Calculated properties

* Si-for-Se substitution in a freestanding 1T-phase HfSe<sub>2</sub> monolayer: dielectric-dependent range-separated hybrid r2SCAN (remark: such values missed their lab check) ε(+/2+) − E<sub>v</sub> 0.92 eV, E<sub>c</sub> − ε(+/2+) 1.14 eV, Fermi-level position of the +2/+1 charge-state transition, with the vacuum level as zero -5.58 eV, ε(0/+) − E<sub>v</sub> 1.12 eV, E<sub>c</sub> − ε(0/+) 0.93 eV, Fermi-level position of the +1/0 charge-state transition, with the vacuum level as zero -5.37 eV
* gallium nitride (GaN), N<sub>i</sub>–Mn<sub>Ga</sub> pair, charge -1, spin 2, about Cs symmetry, nucleus: Ga with 4 N at 1.91 to 1.97 Å, 3.26 Å from the atom with the most spin: DD-PBE0 on HSE06 geometries nuclear quadrupole coupling constant (NQCC) of gallium-69 -14.6 MHz, N↑ − N↓ in the atom's Voronoi cell 0.007 electrons
* hafnon (HfSiO<sub>4</sub>), Ti<sub>Hf</sub>–Si<sub>Hf</sub> pair, charge 0: r2SCAN meta-GGA (remark: such values missed their lab check) initial-state chemical shift of the oxygen 1s binding energy for one atom 1.1 Å from the centre of the defect, referenced to the perfect lattice 0.28 eV, initial-state chemical shift of the oxygen 1s binding energy for one atom 1.6 Å from the centre of the defect, referenced to the perfect lattice -0.23 eV, initial-state chemical shift of the oxygen 1s binding energy for one atom 2.4 Å from the centre of the defect, referenced to the perfect lattice 0.74 eV, initial-state chemical shift of the oxygen 1s binding energy for one atom 2.6 Å from the centre of the defect, referenced to the perfect lattice 0.06 eV, initial-state chemical shift of the oxygen 1s binding energy for one atom 2.7 Å from the centre of the defect, referenced to the perfect lattice -0.71 eV, O 1s binding-energy shift from the defect-free crystal in the initial-state approximation (average of 2 atoms 2.8 Å from the defect center) 0.05 eV
* the gas-phase oxidative addition Cu(acac) + SiH2Cl2 → CuH(SiHCl2)(acac), acac: acetylacetonate: PBE0-D3(BJ)//ωB97X-D3(BJ) (remark: the same calculation in ωB97M-V missed its lab check on activation energies; a lower saddle may exist) TS enthalpy relative to isolated reactants (triplet surface, T = 298 K) 180.5 kJ/mol
* monoclinic HfO<sub>2</sub> (P2<sub>1</sub>/c, no. 14), Zr<sub>Hf</sub>–Y<sub>Hf</sub> pair, charge 0, spin 1/2, about C1 symmetry, nucleus: O with 3 Hf at 2.05 to 2.17 Å, 2.62 Å from the atom with the most spin: DD-PBE0 on HSE06 geometries isotropic part of the ¹⁷O hyperfine tensor -14.9 MHz, A<sub>dip</sub>(¹⁷O) (A∥ = A<sub>iso</sub> + 2A_dip) -16.0 MHz, electric quadrupole interaction constant eQV_zz/h of O-17 -1.45 MHz, N↑ − N↓ in the atom's Voronoi cell 0.095 electrons
* reaction AlH(N(CH3)3)* → AlH* + N(CH3)3* on Al/Cu-terminated θ-CuAl2(101): harmonic transition-state theory on rev-vdW-DF2 (remark: this method missed its lab check on barriers) decadic logarithm of the forward rate coefficient in s⁻¹ at 200 °C 5.8, decadic logarithm of the forward rate coefficient in s⁻¹ at 300 °C 7.2, decadic logarithm of the forward rate coefficient in s⁻¹ at 400 °C 8.2, base-10 logarithm of the per-site reverse rate constant in s⁻¹ at 300 °C and unit coverages 8.2
* amorphous oxide with a metal composition of In:Ga:Zn = 1:4:1, O atom (neighbours Ga at 1.80 Å (which has 4 O), Ga at 1.81 Å (4 O)), defect-free, quenched sample 4, rearranged to a lower form, 1 eV broadening, energy scale calibrated to ZnO's measured peak: r2SCAN with half a core hole (remark: not checked against measurements; a learned potential made the glass) O K-edge σ<sub>abs</sub> at peak 1 of 2 1.17 Mb, O K-edge XAS intensity at the top of peak 2 of 2 (as a cross section) 0.91 Mb
* CoCl<sub>2</sub>(10-14) plus one CoCl<sub>2</sub> unit, reaction Co(CH3CN)* + CH3CN(g) → Co(CH3CN)2* at the added Co atom (originally bonded to 4 Cl), 1.49 nm² cell: RPBE//r2SCAN+rVV10 (remark: not checked against measurements; its electronic state is in doubt) ligand uptake energy (negative = exothermic) 0.06 eV
* β-Si3N4(0001) with 6.0 NH2 and 6.0 NH per nm², band of the symmetric Si-O stretch of O bonded to C and Si (mixed with the Si-C stretch of CH2 bonded to C and Si; skeletal bend at Si bonded to C, N and two O; the higher in wavenumber of 2 such; one mode per cell) at the reacting site after the step N-H* + Si(nPr)(OMe)3 → N-Si(nPr)(OMe)2* + MeOH, 1.5 nm² cell: DFT (PBEsol) (remark: not checked against measurements; the product may have lower forms; rough, from few k-points) IR intensity per cell summed over both in-plane directions 130 km/mol
* aluminum nitride (AlN), Zr<sub>Al</sub>–Zn<sub>Al</sub> pair, charge +1, spin 1/2, about Cs symmetry, nucleus: Zr with 5 N at 2.03 to 2.93 Å, part of the defect, 4.98 Å from the atom with the most spin: r2SCAN on HSE06 geometries (remark: the isotropic part lacks core polarization; in a test radical the isotropic part was over 25% off the all-electron value) ⁹¹Zr dipolar hyperfine term T (A∥ = a<sub>iso</sub> + 2T) -1.31 MHz
* low-cristobalite SiO<sub>2</sub>(101) (single-silanol coverage: 4.9 nm⁻²), band of the C-H stretch of CH bonded to two C and Ru (5 modes per cell) at the reacting site before the step O-Ru(C5H5)* + H2O + H2O → O-Ru(OH)* + CpH + H2O (earlier: RuCp2 binds at O-H and loses Cp as CpH), 1.6 nm² cell: r2SCAN+rVV10 (remark: not checked against measurements) per-cell infrared absorption intensity for light polarized normal to the surface 2.8 km/mol
* V_Ga near the interface of Si<sub>3</sub>N<sub>4</sub> on the polar faces of Al<sub>0.25</sub>Ga<sub>0.75</sub>N, 3.9 Å into the Al0.25Ga0.75N from interface 2, the N face, (000-1), of Al0.25Ga0.75N against Si3N4, at a site bonded to 4 N, Fermi level at the VBM of Al0.25Ga0.75N, against α-Ga: HSE06 hybrid DFT (remark: one site in one model; a nearby site is lower; a lower state of another sort isn't counted; a hybrid's energy for a metal is a doubtful reference; not checked against measurements) defect formation energy E<sub>f</sub> for q = -1 9.25 eV
* Sr/Mo co-substituted Pca2₁ HfO<sub>2</sub> (Sr on 6.25% of cation sites, Mo on 6.25% of cation sites), stress-free, one quasi-random Hf28Sr2Mo2O64 cell, lowest unconstrained path found for polarization reversal in 32 formula units: HSE06 on r2SCAN+rVV10 geometries (remark: not checked against measurements; the saddle is unconfirmed) barrier height for polarization switching 1.8 meV per formula unit
* gaseous Cu(cod)I, cod: 1,5-cyclooctadiene: ωB97X-D3(BJ) dipole moment 8.40 D
* Mo((CH<sub>3</sub>)<sub>3</sub>CN)2Cl<sub>2</sub>(ads) → Mo((CH<sub>3</sub>)<sub>3</sub>CN)Cl<sub>2</sub>(ads) + (CH<sub>3</sub>)<sub>3</sub>CN(ads) on the Mo(110) surface precovered with 24.0 B atoms per nm², 1.75 nm² cell: harmonic transition-state theory on rev-vdW-DF2 (remark: this method missed its lab check on clean surfaces' barriers; an adsorbed state may be short-lived; the barrier may be far too high, as the path may not begin at the reactant's lowest pose; the search may have missed a lower arrangement of the layer; may be too fast, as any rise to the separated fragments isn't counted) decadic logarithm of the forward rate coefficient in s⁻¹ at 200 °C -8.2, decadic logarithm of the forward rate coefficient in s⁻¹ at 300 °C -3.9, decadic logarithm of the forward rate coefficient in s⁻¹ at 400 °C -0.9
* monoclinic ZrO<sub>2</sub>, Ti<sub>Zr</sub>–Si<sub>Zr</sub> pair, charge -1, spin 1/2, about C1 symmetry, nucleus: O with 1 Si at 1.65 Å, 1 Ti at 2.03 Å and 1 Zr at 2.10 Å, 2.03 Å from the atom with the most spin: PBEsol on HSE06 geometries isotropic part of the ¹⁷O hyperfine tensor 3.33 MHz, A<sub>dip</sub>(¹⁷O) (A∥ = A<sub>iso</sub> + 2A_dip) -0.82 MHz, electric quadrupole interaction constant eQV_zz/h of O-17 1.80 MHz, N↑ − N↓ in the atom's Voronoi cell 0.007 electrons